First-principles data

Fe3Al13 [R3c] by r2SCAN meta-GGA (remark: metallic, and in good metals electrons carry most of the heat) → electronic thermal conductivity by Wiedemann Franz at 300 K 3.9 W/(m K), bulk over shear modulus 1.73, longitudinal sound speed 7.71 km/s, transverse sound speed 4.40 km/s, mean sound speed 4.89 km/s, Debye temperature 600 K, minimum lattice thermal conductivity 1.6 W/(m K)